First-principles data

| crystal | space group | system | method | result |
|---|---|---|---|---|
| CNNbTa | R3m, no. 160 | - | GGA-PBE | average DOS within approximately ±0.2 eV of the Fermi level 0.293 states/eV per atom; Fermi-surface average of v_F 7.785 10⁵ m/s |
| Au3Cu4 | Imm2, no. 44 | ε_biax = +1% in the (001) plane | GGA-PBEsol | lattice parameter a 2.796 angstrom; unit cell dimension b 3.508 angstrom; cell length c 19.86 angstrom; density ρ 14.40 g/cc; ⟨d_NN⟩ 2.581 angstrom; minimum distance from Cu to its nearest neighbors 2.457 angstrom |
| LaPrV2O6 | P4/mmm | - | CHGNet 0.3.0 (machine-learned potential) | bulk modulus B 161 GPa |
| galena (PbS) | Fm-3m | +0.75% uniaxial strain along [001] | GGA-PBEsol | lowest q = 0 optical phonon frequency ν_opt (minus sign if imaginary) 58.43 cm⁻¹ |